DFT results

We ran r2SCAN+rVV10 on the (11-20) facet of rhombohedral Co₂Pt₂Ni₃ (space group R-3m, rhombohedral) (5.2 Å film) (remark: doubtful: it includes the strain energy of another functional's geometry) and found that its surface energy is 2.44 J m-2.
When the (010) surface of Ti3ZnAl (space group Cmcm) (10.3 Å film) is calculated with HSE12 (remark: doubtful: it includes the strain energy of another functional's geometry), the surface energy is 2.72 J m-2.
We ran HSE06 on V_{O}× (next to 2 Hf and 1 Nb) in orthorhombic TiHf₂NbO₈ (space group Cmmm, orthorhombic) (24-atom cell, from the pure elements) (remark: doubtful: it includes the strain energy of another functional's geometry) and found that its defect formation enthalpy ΔHf is 7.58 eV.
When V_{Ti}× (next to 4 C and 2 O) in rhombohedral Ti₈C₅O₃ (space group R-3m, rhombohedral) (32-atom cell) is calculated with PBEsol, the DOS near EF (about ±0.4 eV) is 0.321 states/eV per atom.
When the (100) facet of monoclinic Mn₂Pd₆Ag (space group C2/m, monoclinic) (8.2 Å film) is calculated with r²SCAN (remark: not the ground state), the work function Φ is 4.35 eV.
When a neutral Ag vacancy in AgCu3 (space group P4/mmm) (32-atom cell) is calculated with r2SCAN+SOC, the DOS near EF (about ±0.4 eV) is 0.287 states/eV per atom.
We ran WC on the (010) facet of orthorhombic Rh₂B (space group Pnma, orthorhombic) (5.7 Å film) and found that its DOS near EF (about ±0.2 eV) is 1.118 states/eV per atom.
We ran HSE06 on In_{Au} in hexagonal Ta₄AuC₃ (space group P6₃/mmc, hexagonal) (16.7% In) and found that its DOS near EF (about ±0.4 eV) is 0.303 states/eV per atom.
When the (11-20) surface of Pd2AsTe (space group P-6m2) (9.9 Å film) is calculated with r²SCAN, the surface energy is 0.57 J m-2.
When monoclinic Sc₆O₅ (space group C2/m, monoclinic) is calculated with PBEsol, the average volume per atom is 11.8 Å3/atom.
When the (010) surface of Na3LiWO5 (space group P-1) (11.4 Å film) is calculated with PBEsol, the surface energy is 0.78 J m-2.
We ran r²SCAN on Sn substituting for In in MgLaAgIn (space group F-43m) (1 in 8) and found that its ΔE_sub is -0.20 eV.
We ran rVV10 on Te substituting for Se (site 4 of 4) in Ga3Se2S (space group P3m1) (1 in 12) and found that its ΔE_sub is 0.65 eV.
We ran DD-PBE0 on In_{Al}× (site 1 of 2) in tetragonal ordered YIn₁.₅Al₁.₅N₄ (space group P-4, tetragonal) (32-atom cell) and found that its theoretical largest Eg near the Fermi energy is 2.220 eV and its theoretical highest occupied to lowest unoccupied eigenvalue gap is 2.220 eV.
When tetragonal RhCoP (space group P4/nmm, tetragonal) is calculated with PBEsol, the single-crystal elastic constant C33 is 498.5 GPa, the single-crystal elastic constant C44 is 73.36 GPa, the νH is 0.340, the longitudinal sound velocity vl (polycrystalline) is 6.475 km/s, the shear sound speed (polycrystalline) is 3.191 km/s and the θD from the mean sound velocity is 471.2 K.
When Si_{Sb} in tetragonal TiV₅Sb₂ (space group P-4m2, tetragonal) (1 in 8) is calculated with optB88-vdW, the DOS near EF (about ±0.4 eV) is 1.162 states/eV per atom.
When the (101) facet of tetragonal FeCo₃Ga₂ (space group P4/mmm, tetragonal) (5.4 Å film) is calculated with vdW-DF-cx (remark: doubtful: it includes the strain energy of another functional's geometry), the surface energy is 2.88 J m-2.
We ran r2SCAN+rVV10 on the (110) facet of tetragonal TiAg₂Al (space group P4/mmm, tetragonal) (8.4 Å film) (remark: doubtful: it includes the strain energy of another functional's geometry) and found that its surface energy is 1.54 J m-2.
When the (110) facet of tetragonal AuZn₄Ga (space group P4/mmm, tetragonal) (7.3 Å film) is calculated with HISS (remark: doubtful), the work function Φ is 4.51 eV.
When monoclinic HfZr₂Se₃S₃ (space group Cm, monoclinic) is calculated with LDA (remark: doubtful), the me* is 0.52 m0.
We ran HSEsol on Hg3STe2 (space group Imm2) and found that its theoretical E_gap is 0.00 eV.
When hexagonal NbAuIn (space group P6₃/mmc, hexagonal) is calculated with TM, the DOS near EF (about ±0.4 eV) is 0.897 states/eV per atom.
We ran r²SCAN on the (010) facet of monoclinic ordered Sn₀.₄Si₀.₂Ge₀.₄ (space group C2/m, monoclinic) (5.7 Å film) and found that its work function Φ is 4.34 eV.
We ran HSE06 on damiaoite (PtIn₂) and found that its DOS near EF (about ±0.4 eV) is 0.328 states/eV per atom.
We ran r2SCAN+SOC on the (010) facet of orthorhombic SrAg₂GaSn (space group Imm2, orthorhombic) (4.5 Å film) and found that its DOS near EF (about ±0.2 eV) is 0.523 states/eV per atom.
We ran r²SCAN on the (100) surface of V4Mo5 (space group I4/mmm) (9.1 Å film) and found that its DOS near EF (about ±0.2 eV) is 1.287 states/eV per atom.
When the (110) facet of tetragonal Mn₂Ga₃ (space group P4/m, tetragonal) (8.5 Å film) is calculated with r²SCAN (remark: doubtful), the DOS near EF (about ±0.2 eV) is 0.473 states/eV per atom and the spin polarization P close to the Fermi level is -18.21 %.
When the (001) facet of cubic LaCrF₆ (space group Fm-3m, cubic) (4.2 Å film) is calculated with HSE12s, the EA is 3.24 eV.
We ran PBEsol on Ta5AlSi2 (space group I4/mcm) and found that its DOS near EF (about ±0.4 eV) is 0.294 states/eV per atom.
When tetragonal Ru₂NiB₂ (space group P4/mbm, tetragonal) is calculated with SCAN+rVV10, the DOS near EF (about ±0.4 eV) is 0.613 states/eV per atom.
When Sr2Pt2Al3 (space group C2/m) is calculated with BEEF-vdW, the DOS near EF (about ±0.2 eV) is 0.425 states/eV per atom.
When monoclinic Sr₂Ca₄SeTe₅ (space group C2/m, monoclinic) is calculated with PET-MAD-S 1.6+D3(BJ) (machine-learned potential), the VRH shear modulus G is 25.82 GPa, the Young's modulus (Voigt–Reuss–Hill average) is 63.98 GPa, the highest zone-center phonon frequency of the computed cell is 214.6 1/cm, the mixing energy relative to Sr₆SeTe₅ and Ca₆SeTe₅ in the C2/m structure is 8.149 meV atom⁻¹, the νH is 0.239 and the longitudinal sound velocity vl (polycrystalline) is 4.088 km/s.